[DFT-PBEsol] ordered Fe3Ga0.2Al0.8 (space group P4/mmm): elastic constant C13 = 171.8 GPa, elastic constant C33 = 199.6 GPa, elastic constant C44 = 140.9 GPa, largest spin moment on one atom = 2.329 μB, Poisson's ratio (Hill average) = 0.351